First-principles data

Q: What does PBEsol ΔSCF on r²SCAN+rVV10 geometries give for a Cl atom (bonded to Si) of intact adsorbed SiHCl3 on hydroxylated (-111) surface of monoclinic ZrO2 with 4.5 bridging OH groups per nm² (θ = 0.75 nm⁻²) (remark: its lab check passed, but had no case like this; at best metastable, as a reacted form is lower; a bond of the surface opens)?
A: The Cl 2p3/2 BE (vs. E_vac of the adsorbate-free surface, one-point calibration to experiment) is 203.19 eV.

Task: estimate the PBEsol ΔSCF on r²SCAN+rVV10 geometries result for a Cl atom (in Cl2OV; bonded to V; one of 2 alike) of the adsorbed product of the step Si-H* + VOCl3 → Si-VOCl2* + HCl on dimerized Si(100) (2×1) with a monolayer of H, one on each dimer atom (θ = 0.85 nm⁻²) (remark: its lab check passed, but had no case like this; the product may have lower forms; less sure, as electrons probably drifted into a level that the hole pulls down).
Answer: Cl 2p3/2 BE (vs. E_vac of the adsorbate-free surface, one-point calibration to experiment) 203.63 eV

Q: What does r²SCAN ΔSCF on r²SCAN+rVV10 geometries give for a Cl atom (no bond to the surface; accepting 3 H bonds from O) of reacted SiCl4 (split into Cl3Si (on O) and Cl (with no bond to the surface)) on amorphous Ta2O5 surface with OH at an areal density of 4.7 nm⁻² (θ = 0.79 nm⁻²) (remark: its lab check passed, but had no case like this; one small patch, and a learned potential made the glass; the surface is metastable, as it has a lower form; other products may be lower)?
A: The Cl 2p3/2 BE (vs. E_vac of the adsorbate-free surface, one-point calibration to experiment) is 201.56 eV.

Q: What does HSE06 ΔSCF on r²SCAN+rVV10 geometries give for a Cl atom (bonded to Hf; accepting an H bond from O; one of 2 alike) of intact adsorbed HfCl4 on hydroxylated α-Al2O3(0001) (5.1 terminal OH/nm², 5.1 bridging OH/nm²) (θ = 0.73 nm⁻²) (remark: its lab check passed, but had no case like this; a bond of the surface opens)?
A: The Cl 2p3/2 BE (vs. E_vac of the adsorbate-free surface, one-point calibration to experiment) is 204.89 eV.

Q: What does PBEsol ΔSCF on r²SCAN+rVV10 geometries give for a Cl atom (bonded to 2 F, and to O of the surface) of intact adsorbed ClF3 on hydroxylated wurtzite ZnO(0001), with 5.6 bridging OH per nm² (coverage 0.92 per nm²) (remark: its lab check passed, but had no case like this; the slab has an unscreened polarization field; partly dissociated, with a bond stretched by over 18%; the slab's own field lowers the top's lines by roughly 0.2 eV against the substrate's; at best metastable, as a reacted form is lower; a bond of the surface opens; less sure, as electrons probably drifted into a level that the hole pulls down)?
A: The Cl 2p3/2 BE (vs. E_vac of the adsorbate-free surface, one-point calibration to experiment) is 206.34 eV.

Q: What does PBEsol ΔSCF on r²SCAN+rVV10 geometries give for a Cl atom (in Cl2MoO2; bonded to Mo; one of 2 alike) of reacted MoO2Cl2 (turned into Cl3MoO2 (with Cl from the slab, on Si)) on Si0.5Ge0.5(100)(2×1) surface with one chlorine atom bonded to each end of every dimer (θ = 0.82 nm⁻²) (remark: its lab check passed, but had no case like this; one random arrangement of the alloy; other products may be lower; less sure, as electrons probably drifted into a level that the hole pulls down)?
A: The Cl 2p3/2 BE (vs. E_vac of the adsorbate-free surface, one-point calibration to experiment) is 203.75 eV.

Q: What does r²SCAN ΔSCF on r²SCAN+rVV10 geometries give for a Cl atom (in Cl2H2O2V; bonded to V; accepting an H bond from O) of the adsorbed product of the step O-VOCl2* + H2O → O-VCl2(OH)2* (earlier: VOCl3 binds at O-H and loses Cl as HCl) on α-cristobalite SiO2(101) with 4.9 single silanols per nm² (coverage 0.61 per nm²) (remark: its lab check passed, but had no case like this; the product may have lower forms)?
A: The Cl 2p3/2 BE (vs. E_vac of the adsorbate-free surface, one-point calibration to experiment) is 204.14 eV.

Q: What does RPBE ΔSCF on r²SCAN+rVV10 geometries give for a Cl atom (in Cl4W; bonded to W, and to Ru of the surface) of reacted WCl6 (split into Cl4W (on O and Ru) and 2 × Cl (on Ru)) on (2×2)-O_hcp/Ru(0001) at θ_O = 0.25 (θ = 0.99 nm⁻²) (remark: its lab check passed, but had no case like this; other products may be lower)?
A: The Cl 2p3/2 BE (vs. EF, one-point calibration to experiment) is 199.12 eV.

Task: estimate the r²SCAN ΔSCF on r²SCAN+rVV10 geometries result for a Cl atom (in Cl5Si2; bonded to Si, and to Cu of the surface; Cl-Si 2.09 Å, Cl-surface Cu 2.60 Å) of reacted Si2Cl6 (split into Cl5Si2 (on Cu) and Cl (on Cu)) on Cu(100) (clean surface) (θ = 0.99 nm⁻²) (remark: its lab check passed, but had no case like this; other products may be lower).
Answer: Cl 2p3/2 BE (vs. EF, one-point calibration to experiment) 199.93 eV

Task: estimate the PBEsol ΔSCF on r²SCAN+rVV10 geometries result for a Cl atom (bonded to Ge of the surface; one of 2 alike) of reacted Cl2 (split into 2 × Cl (on Ge)) on Ge(100)-(2×1), with one H on each dimer atom (coverage 0.78 per nm²) (remark: other products may be lower).
Answer: Cl 2p3/2 BE (vs. E_vac of the adsorbate-free surface, one-point calibration to experiment) 203.18 eV

Task: estimate the PBEsol ΔSCF on r²SCAN+rVV10 geometries result for a Cl atom (bonded to Ti, and to Ti of the surface; accepting an H bond from O; one of 2 alike) of intact adsorbed TiCl4 on surface-hydroxylated anatase TiO2(001) (4.7 OH_t/nm²) (θ = 0.78 nm⁻²) (remark: its lab check passed, but had no case like this; the real surface's full reconstruction is left out; a bond of the surface opens).
Answer: Cl 2p3/2 BE (vs. E_vac of the adsorbate-free surface, one-point calibration to experiment) 204.58 eV

Q: What does r²SCAN ΔSCF on r²SCAN+rVV10 geometries give for a Cl atom (bonded to B; accepting 2 H bonds from N; one of 3 alike) of intact adsorbed BCl3 on TiN(111), with a full layer of NH in the places of the next N (coverage 1.08 per nm²) (remark: its lab check passed, but had no case like this; an idealized termination)?
A: The Cl 2p3/2 BE (vs. EF, one-point calibration to experiment) is 199.11 eV.

Q: What does r²SCAN ΔSCF on r²SCAN+rVV10 geometries give for a Cl atom (bonded to Ge; 2.1 Å above the adsorbate-free surface's top heavy atom; one of 2 alike) of intact adsorbed GeCl4 on Ir(111)-(2×2) with 0.25 ML of O in fcc sites (θ = 0.98 nm⁻²) (remark: its lab check passed, but had no case like this; at best metastable, as a reacted form is lower)?
A: The Cl 2p3/2 BE (vs. EF, one-point calibration to experiment) is 198.27 eV.

Task: estimate the r²SCAN ΔSCF on r²SCAN+rVV10 geometries result for a Cl atom (bonded to Si, and to 2 Hf of the surface; one of 2 alike) of intact adsorbed Si2Cl6 on HfO2(001) (monoclinic, clean surface) (θ = 0.95 nm⁻²) (remark: its lab check passed, but had no case like this; the surface is metastable, as it has a lower form; at best metastable, as a reacted form is lower).
Answer: Cl 2p3/2 BE (vs. E_vac of the adsorbate-free surface, one-point calibration to experiment) 204.72 eV

Q: What does r²SCAN ΔSCF on r²SCAN+rVV10 geometries give for a Cl atom (bonded to 2 Ga of the surface) of reacted SiH2Cl2 (split into SiH2 (on O) and 2 × Cl (on Ga)) on bare β-Ga2O3(010) (coverage 0.73 per nm²) (remark: its lab check passed, but had no case like this; the surface is metastable, as it has a lower form; other products may be lower)?
A: The Cl 2p3/2 BE (vs. E_vac of the adsorbate-free surface, one-point calibration to experiment) is 205.54 eV.

Q: What does RPBE ΔSCF on r²SCAN+rVV10 geometries give for a Cl atom (bonded to W) of intact adsorbed WOCl4 on clean (110) surface of NiAl (θ = 1.08 nm⁻²) (remark: its lab check passed, but had no case like this; partly dissociated, with a bond stretched by over 18%; a charge-transfer final state, so the main line may lie higher)?
A: The Cl 2p3/2 BE (vs. EF, one-point calibration to experiment) is 197.90 eV.